Relaxed structures from a DFT study of Al in place of Zr paired with a vacancy of O at the 180° domain wall on (010) in polar orthorhombic (Pca21) ZrO2

They can include metastable forms and reference structures, such as a clean host or a free molecule. Learned potentials proposed many of the starting structures, and made any amorphous part.

The defect with the wall at one place (AlO175Zr87, charge +1), relaxed in r2SCAN+rVV10:
263
Lattice="5.0826 5.2714 0 -5.0826 5.2714 0 0.0003 -0.0006 55.8337" pbc="T T T"
O -1.324 1.551 0.066
O -3.868 6.338 0.073
O 1.215 6.338 0.073
O -1.324 6.822 0.066
Zr -0.027 2.655 1.252
Zr -2.554 5.25 1.254
Zr 2.529 5.25 1.254
Zr -0.027 7.926 1.252
O 1.221 1.642 2.547
O -1.297 3.683 2.539
O -3.84 4.244 2.538
O 1.243 4.244 2.538
O -1.318 6.285 2.54
O 3.765 6.285 2.54
O 1.221 6.914 2.547
O -1.297 8.955 2.539
Zr 2.488 2.67 3.802
Zr -0.039 5.278 3.804
Zr 5.043 5.278 3.804
Zr 2.488 7.941 3.802
O -1.284 1.591 5.006
O -3.828 6.373 5.013
O 1.255 6.373 5.013
O -1.284 6.862 5.006
O 1.357 3.776 5.156
O -1.182 4.191 5.164
O 3.901 4.191 5.164
O 1.358 9.047 5.156
Zr 0.049 2.559 6.281
Zr -2.485 5.415 6.282
Zr 2.597 5.415 6.281
Zr 0.049 7.831 6.281
O -0.755 0.788 7.332
O 1.788 1.926 7.33
O -0.755 6.059 7.332
O 1.788 7.198 7.33
O -0.784 3.432 7.926
O -3.326 4.554 7.926
O 1.757 4.554 7.926
O -0.784 8.704 7.926
Zr -2.537 2.822 8.96
Zr 2.545 2.821 8.96
Zr 0.005 5.167 8.964
Zr 0.005 10.438 8.964
O -1.255 1.476 9.993
O -3.797 6.518 9.994
O 1.286 6.518 9.993
O -1.255 6.747 9.993
O 1.303 3.886 10.348
O -1.239 4.108 10.349
O 3.843 4.108 10.349
O 1.303 9.158 10.348
Zr 0.018 2.526 11.334
Zr -2.522 5.472 11.332
Zr 2.56 5.473 11.332
Zr 0.018 7.797 11.334
O -0.698 0.754 12.359
O 1.844 1.976 12.359
O -0.698 6.026 12.358
O 1.844 7.248 12.358
O -0.685 3.386 13.057
O -3.227 4.62 13.057
O 1.856 4.62 13.057
O -0.685 8.657 13.058
Zr -2.518 2.848 14.03
Zr 2.566 2.847 14.03
Zr 0.025 5.162 14.032
Zr 0.025 10.433 14.032
O -1.246 1.467 15.051
O -3.789 6.546 15.053
O 1.294 6.547 15.051
O -1.247 6.738 15.05
O -3.768 3.907 15.433
O 1.314 3.907 15.431
O -1.227 4.106 15.432
O 3.855 4.108 15.433
Zr 0.027 2.532 16.389
Zr -2.513 5.485 16.391
Zr 2.567 5.486 16.387
Zr 0.026 7.802 16.391
O -0.693 0.771 17.43
O 1.854 1.983 17.426
O -0.682 6.034 17.421
O 1.856 7.257 17.427
O -0.66 3.392 18.129
O -3.198 4.632 18.129
O 1.881 4.633 18.121
O -0.659 8.663 18.127
Zr -2.484 2.851 19.086
Zr 2.588 2.856 19.088
Zr 0.051 5.17 19.09
Zr 0.047 10.445 19.087
O -3.777 6.547 20.127
O 1.317 6.546 20.129
O -1.23 6.748 20.118
O -1.217 1.491 20.15
O -3.738 3.905 20.489
O 1.337 3.897 20.479
O -1.195 4.128 20.51
O 3.885 4.136 20.497
Zr -2.51 5.482 21.444
Zr 0.056 7.82 21.44
Zr 0.046 2.557 21.469
Zr 2.585 5.495 21.47
O 1.812 1.939 22.512
O -0.762 6.102 22.524
O 1.824 7.247 22.541
O -0.76 0.841 22.617
O 1.839 4.596 23.111
O -0.651 8.709 23.139
O -0.66 3.404 23.217
O -3.184 4.59 23.188
Zr 2.684 2.823 24.094
Zr 0.049 5.228 24.122
Zr -2.42 2.822 24.194
Zr -4.944 5.191 24.161
O -3.72 6.53 25.226
O 1.356 6.504 25.175
O -1.162 6.865 25.281
O 1.401 3.897 25.406
O 3.918 4.216 25.495
O 1.379 9.106 25.548
O -1.201 1.551 25.58
O -1.158 4.271 25.556
Zr 2.481 5.382 26.47
Zr 0.18 2.759 26.572
Zr 0.06 7.892 26.624
Zr -2.571 5.442 26.653
O 1.572 1.785 27.702
O 1.719 7.005 27.655
O -0.967 6.272 27.796
O 1.442 4.383 27.926
O -0.96 3.278 28.131
O -0.916 9.077 28.074
O -3.521 4.456 28.18
Zr 2.62 2.78 29.177
Zr -2.571 2.672 29.297
Zr -0.067 5.099 29.25
Al 0.219 9.979 29.463
O 1.189 3.552 30.387
O 3.789 4.245 30.444
O -4.12 6.085 30.414
O 1.135 6.226 30.373
O -1.463 6.825 30.444
O -1.414 4.208 30.468
O 1.127 8.793 30.507
O -1.52 1.581 30.57
Zr -0.128 2.553 31.721
Zr -2.764 5.231 31.742
Zr 2.456 5.231 31.711
Zr -0.209 7.817 31.813
O 0.98 4.241 32.829
O -1.533 3.553 32.906
O -1.588 8.836 32.897
O 0.976 9.479 32.927
O 1.169 1.544 32.991
O -1.398 6.241 33.006
O 1.148 6.821 33.005
O 3.688 6.22 33.064
Zr -0.066 5.238 34.263
Zr 5.005 5.265 34.332
Zr -2.617 7.772 34.326
Zr 2.476 7.787 34.296
O 1.155 3.671 35.403
O -1.377 4.111 35.424
O 3.7 4.101 35.423
O 1.169 8.938 35.439
O 1.126 6.329 35.59
O -3.946 6.352 35.604
O -1.412 6.706 35.614
O 3.67 6.71 35.633
Zr -0.138 2.708 36.759
Zr -2.668 5.085 36.76
Zr 2.403 5.099 36.756
Zr -0.134 7.963 36.757
O -1.886 3.322 37.764
O 3.19 3.317 37.753
O 0.65 4.482 37.752
O 0.649 9.753 37.756
O 0.713 1.829 38.365
O -1.824 5.976 38.367
O 3.25 5.972 38.371
O 0.722 7.095 38.363
Zr -0.068 0.098 39.438
Zr -0.068 5.37 39.442
Zr -2.61 7.708 39.439
Zr 2.474 7.705 39.447
O 1.18 3.792 40.421
O -1.362 4.02 40.424
O 3.72 4.019 40.422
O 1.18 9.062 40.423
O -3.887 6.436 40.782
O 1.195 6.436 40.784
O -1.344 6.647 40.782
O 3.738 6.646 40.786
Zr -0.076 2.749 41.808
Zr -2.618 5.069 41.809
Zr 2.466 5.067 41.81
Zr -0.077 8.021 41.808
O -1.906 3.293 42.789
O 0.635 4.529 42.788
O -1.906 8.564 42.788
O 0.634 9.8 42.788
O 0.652 1.888 43.489
O -1.891 5.937 43.489
O 3.191 5.936 43.49
O 0.651 7.16 43.489
Zr -0.06 0.121 44.506
Zr -0.06 5.393 44.505
Zr -2.602 7.708 44.508
Zr 2.481 7.708 44.507
O 1.2 3.819 45.482
O -1.342 4.015 45.482
O 3.74 4.015 45.482
O 1.2 9.09 45.482
O -3.876 6.456 45.863
O 1.207 6.456 45.863
O -1.333 6.65 45.863
O 3.749 6.65 45.863
Zr -0.06 2.763 46.863
Zr -2.6 5.077 46.865
Zr 2.483 5.077 46.865
Zr -0.059 8.034 46.863
O -1.889 3.307 47.857
O 0.651 4.537 47.856
O -1.889 8.578 47.857
O 0.651 9.808 47.856
O 0.652 1.902 48.555
O -1.89 5.945 48.556
O 3.192 5.945 48.556
O 0.652 7.173 48.555
Zr -0.061 0.129 49.561
Zr -0.061 5.4 49.561
Zr -2.604 7.722 49.563
Zr 2.479 7.722 49.563
O 1.202 3.819 50.564
O -1.339 4.037 50.565
O 3.743 4.037 50.565
O 1.203 9.091 50.564
O -1.336 1.408 50.92
O -3.879 6.448 50.92
O 1.204 6.448 50.92
O -1.336 6.68 50.92
Zr -0.05 2.759 51.93
Zr -2.59 5.103 51.934
Zr 2.493 5.103 51.934
Zr -0.05 8.03 51.93
O -1.796 3.375 52.989
O 0.744 4.488 52.989
O -1.796 8.647 52.989
O 0.744 9.76 52.989
O 0.697 1.868 53.58
O -1.847 5.997 53.583
O 3.236 5.998 53.583
O 0.697 7.139 53.58
Zr -0.105 5.368 54.612
Zr 4.978 5.368 54.612
Zr -2.654 7.781 54.612
Zr 2.429 7.781 54.612
O 1.142 3.74 55.752
O -1.398 4.146 55.759
O 3.685 4.146 55.759
O 1.142 9.011 55.752

The defect with the wall at one place (AlO175Zr87, charge +1), relaxed in r2SCAN+rVV10:
263
Lattice="5.0826 5.2714 0 -5.0826 5.2714 0 0.0003 -0.0006 55.8337" pbc="T T T"
O -1.347 1.558 0.068
O -3.89 6.346 0.074
O 1.193 6.346 0.074
O -1.347 6.83 0.068
Zr -0.047 2.662 1.251
Zr -2.576 5.255 1.253
Zr 2.507 5.255 1.253
Zr -0.047 7.933 1.251
O 1.197 1.647 2.548
O -1.316 3.688 2.541
O -3.858 4.248 2.54
O 1.224 4.248 2.54
O -1.342 6.29 2.543
O 3.741 6.29 2.543
O 1.197 6.918 2.548
O -1.316 8.96 2.541
Zr 2.47 2.672 3.8
Zr -0.06 5.282 3.802
Zr 5.023 5.282 3.802
Zr 2.47 7.943 3.8
O -1.303 1.593 5.007
O -3.846 6.374 5.013
O 1.236 6.374 5.013
O -1.303 6.864 5.007
O 1.343 3.776 5.158
O -1.197 4.192 5.165
O 3.885 4.192 5.165
O 1.343 9.048 5.158
Zr 0.033 2.56 6.279
Zr -2.503 5.415 6.28
Zr 2.58 5.415 6.28
Zr 0.033 7.831 6.279
O 1.772 1.926 7.331
O -0.771 6.059 7.332
O 4.311 6.059 7.332
O 1.772 7.197 7.331
O -0.797 3.432 7.927
O -3.339 4.555 7.927
O 1.743 4.555 7.927
O -0.797 8.703 7.927
Zr -2.551 2.821 8.958
Zr 2.531 2.821 8.959
Zr -0.009 5.167 8.961
Zr -0.009 10.438 8.961
O -1.268 1.475 9.993
O -3.811 6.517 9.993
O 1.272 6.517 9.993
O -1.269 6.746 9.993
O 1.29 3.886 10.348
O -1.251 4.107 10.349
O 3.831 4.107 10.349
O 1.29 9.157 10.348
Zr 0.006 2.525 11.331
Zr -2.535 5.471 11.33
Zr 2.548 5.472 11.33
Zr 0.006 7.796 11.331
O -0.709 0.753 12.358
O 1.833 1.975 12.358
O -0.709 6.025 12.357
O 1.833 7.247 12.357
O -0.694 3.384 13.057
O -3.236 4.619 13.057
O 1.846 4.619 13.057
O -0.694 8.655 13.057
Zr -2.527 2.846 14.027
Zr 2.556 2.845 14.027
Zr 0.015 5.16 14.028
Zr 0.016 10.431 14.029
O -1.256 1.464 15.049
O 1.284 6.546 15.048
O -1.257 6.736 15.048
O -3.799 6.545 15.051
O 1.306 3.905 15.431
O -1.236 4.103 15.431
O 3.847 4.105 15.432
O 1.306 9.177 15.432
Zr 0.019 2.529 16.385
Zr -2.521 5.484 16.387
Zr 2.558 5.485 16.383
Zr 0.018 7.8 16.387
O -0.697 0.767 17.425
O 1.85 1.982 17.423
O -0.686 6.03 17.417
O 1.851 7.256 17.422
O -0.663 3.388 18.128
O -3.203 4.63 18.127
O 1.878 4.633 18.123
O -0.664 8.659 18.127
Zr -2.492 2.849 19.082
Zr 2.581 2.855 19.085
Zr 0.044 5.167 19.087
Zr 0.04 10.439 19.082
O -1.224 1.481 20.141
O -3.783 6.546 20.119
O 1.31 6.549 20.122
O -1.237 6.743 20.108
O -3.744 3.907 20.488
O 1.332 3.901 20.484
O -1.202 4.118 20.504
O 3.88 4.127 20.5
Zr -2.511 5.48 21.435
Zr 0.05 7.816 21.435
Zr 0.044 2.546 21.456
Zr 2.583 5.496 21.463
O 1.84 1.955 22.49
O -0.731 6.076 22.49
O 1.844 7.258 22.519
O -0.733 0.819 22.597
O 1.86 4.609 23.13
O -0.649 3.391 23.208
O -3.178 4.601 23.192
O -0.641 8.69 23.159
Zr 2.666 2.828 24.095
Zr 0.039 5.216 24.11
Zr -2.432 2.838 24.181
Zr -4.965 5.175 24.176
O 1.345 6.525 25.148
O -3.724 6.539 25.2
O -1.173 6.822 25.223
O 1.385 3.921 25.427
O -1.177 1.508 25.532
O -1.158 4.211 25.54
O 3.909 4.178 25.542
O -3.708 3.856 25.552
Zr 0.197 2.712 26.525
Zr 2.478 5.418 26.457
Zr -2.515 5.45 26.622
Zr 0.066 7.846 26.586
O 1.758 1.882 27.611
O -0.777 6.134 27.649
O 1.821 7.098 27.578
O 1.635 4.459 28.03
O -0.802 3.245 28.163
O -3.35 4.524 28.228
O -0.733 8.993 28.164
Zr 2.654 2.838 29.212
Zr -2.509 2.69 29.274
Zr -0.023 5.077 29.258
Al 0.307 9.968 29.481
O -4.011 6.165 30.284
O 1.226 6.316 30.258
O -1.343 6.714 30.258
O -1.381 1.47 30.351
O 1.325 3.688 30.499
O -1.252 4.069 30.558
O 3.926 4.097 30.552
O 1.298 8.902 30.589
Zr -0.021 2.393 31.611
Zr -2.617 5.321 31.639
Zr 2.56 5.324 31.631
Zr -0.054 7.665 31.698
O 1.696 1.772 32.647
O -0.889 5.974 32.683
O 4.204 5.995 32.732
O 1.649 7.014 32.704
O -0.858 3.326 33.206
O -3.425 4.394 33.21
O 1.678 4.395 33.195
O -0.881 8.615 33.23
Zr -2.533 2.65 34.302
Zr 2.518 2.653 34.313
Zr 0.006 5.083 34.292
Zr -0.011 10.357 34.33
O -1.228 1.459 35.448
O -3.759 6.291 35.403
O 1.316 6.282 35.423
O -1.226 6.737 35.422
O 1.186 3.623 35.563
O -1.349 4.133 35.551
O 3.723 4.125 35.569
O 1.197 8.888 35.563
Zr -0.113 2.57 36.806
Zr -2.634 5.207 36.79
Zr 2.44 5.215 36.801
Zr -0.111 7.83 36.794
O 1.194 1.542 38.039
O -1.417 3.584 38.018
O -3.951 4.214 38.022
O 1.128 4.21 38.027
O -1.35 6.248 38.044
O 1.191 6.813 38.05
O -1.407 8.851 38.027
O 3.728 6.253 38.059
Zr 2.463 2.559 39.345
Zr 5.018 5.249 39.344
Zr -0.066 5.257 39.348
Zr 2.463 7.828 39.35
O 1.163 3.675 40.511
O -1.381 4.151 40.504
O 3.703 4.152 40.507
O 1.162 8.945 40.511
O -3.971 6.35 40.652
O 1.112 6.351 40.656
O -1.429 6.749 40.658
O 3.65 6.75 40.666
Zr -0.153 2.713 41.818
Zr -2.689 5.124 41.817
Zr 2.396 5.124 41.818
Zr -0.154 7.984 41.818
O -1.886 3.354 42.834
O 3.196 3.353 42.834
O 0.653 4.495 42.832
O 0.653 9.766 42.832
O 0.719 1.84 43.421
O -1.823 6.009 43.42
O 3.259 6.008 43.424
O 0.719 7.113 43.422
Zr -0.08 0.118 44.495
Zr -0.08 5.39 44.494
Zr -2.623 7.733 44.498
Zr 2.46 7.733 44.498
O 1.17 3.81 45.495
O -1.372 4.047 45.494
O 3.71 4.046 45.495
O 1.17 9.082 45.495
O -3.905 6.454 45.847
O 1.177 6.454 45.847
O -1.363 6.674 45.847
O 3.72 6.675 45.848
Zr -0.09 2.768 46.866
Zr -2.63 5.093 46.868
Zr 2.453 5.094 46.867
Zr -0.09 8.039 46.866
O -1.906 3.323 47.865
O 3.176 3.323 47.865
O 0.634 4.542 47.865
O 0.634 9.813 47.865
O 0.64 1.906 48.55
O -1.902 5.962 48.55
O 3.181 5.962 48.55
O 0.64 7.178 48.55
Zr -0.083 0.137 49.561
Zr -0.083 5.409 49.561
Zr -2.626 7.734 49.562
Zr 2.457 7.734 49.562
O 1.18 3.827 50.569
O -1.362 4.049 50.569
O 3.721 4.049 50.569
O 1.18 9.098 50.569
O -1.36 1.42 50.92
O -3.902 6.456 50.921
O 1.181 6.456 50.921
O -1.36 6.691 50.92
Zr -0.072 2.768 51.931
Zr -2.612 5.113 51.934
Zr 2.47 5.113 51.934
Zr -0.072 8.039 51.931
O -1.815 3.387 52.992
O 0.725 4.496 52.992
O -1.815 8.658 52.992
O 0.725 9.767 52.993
O 0.676 1.876 53.581
O -1.867 6.008 53.583
O 3.216 6.008 53.583
O 0.676 7.148 53.581
Zr 2.408 2.518 54.612
Zr -0.127 5.376 54.612
Zr 4.956 5.376 54.612
Zr 2.408 7.79 54.612
O 1.123 3.748 55.755
O -1.417 4.153 55.761
O 3.665 4.153 55.761
O 1.123 9.019 55.755
